Calculated properties

According to optB88-vdW, elemental silicon has a G_Hill of 63.52 GPa, a Young's modulus (Voigt–Reuss–Hill average) of 153.8 GPa, a C11 of 153.2 GPa, a C12 of 56.17 GPa, a C44 of 76.07 GPa and an isotropic Poisson ratio (VRH) of 0.210. As measured, it has a shear modulus of 66.2 GPa, a Young's modulus of 165 GPa (bulk), a C11 of 166 GPa (diamond, single crystal, pure), a C12 of 63.9 GPa (diamond, 300 K), a C44 of 79.62 GPa (diamond, 298 K, p-type, 410 ohm cm, ultrasound) and a Poisson's ratio of 0.23 (substrate).
At the DFT (LDA) level, neutral tungsten on the molybdenum site (W_Mo) in TaW₂MoN₄ [P3m1, trigonal] (32-atom supercell, elemental reference states) (remark: doubtful: it includes the strain energy of another functional's geometry) shows a formation energy E_f of 0.2 eV.
According to r2SCAN+rVV10, a germanium atom occupying a gallium lattice site (Ge_Ga) in Cd₂GaTaP₄ [Pmm2, orthorhombic] (1-in-4 replacement) (remark: doubtful: it includes the strain energy of another functional's geometry) has a substitution energy of 0.8 eV.
According to rev-vdW-DF2, a two-dimensional crystal of boron nitride [Fmm2, orthorhombic] (1-layer slab) has a hole effective mass (harmonic mean over directions) of 0.645 m0.